H_i near the SiO2/4H-SiC interface on the polar c-plane faces (1.2 Å into the amorphous SiO2 from interface 1, the Si face, (0001), of 4H-SiC against SiO2, bonded to 1 C at charge +2, bonded to 1 Si at charge -1) was studied in DFT-r2SCAN (remark: one site in one model; one charge is only metastable; includes a wider rearrangement of the stack; the same calculation in HSE06 missed its lab check), where its thermodynamic transition level ε(+2/+1) relative to the 4H-SiC valence band maximum equals -0.64 eV.
Within DFT-HSE06, an O vacancy near the interface of Al2O3 on 4H-SiC(0001) (2.9 Å into the amorphous Al2O3 from interface 1, the Si face, (0001), of 4H-SiC against Al2O3, at a site bonded to 3 Al) (remark: one site in one model; a metastable level; includes a wider rearrangement of the stack; not converged with the cell's size; a lower structure may be missing; this method missed its lab check) is found to have a thermodynamic transition level ε(+2/+1) relative to the 4H-SiC valence band maximum of 2.67 eV, an energy of the 4H-SiC CBM above the +2/+1 transition level of 0.46 eV, a (+2/+1) charge transition level above the VBM of amorphous Al2O3 of 4.55 eV and a depth of the (+2/+1) defect level below the conduction band edge of amorphous Al2O3 of 0.89 eV.